Computed values

formula & space group & functional & result \\
\hline
CrB-type VB & - & DFT (r2SCAN) & ρ(300 K) for 8 nm × 8 nm wire from r2SCAN 22.2 μΩ·cm \\
cubic Al1 Ca2 Li1 & Fm-3m & DFT (r2SCAN) & ρ(300 K) for 8 nm × 8 nm wire from r2SCAN 81.9 μΩ·cm; weight resistivity due to phonon scattering (T = 300 K) 95.4 μΩ cm g/cm³ \\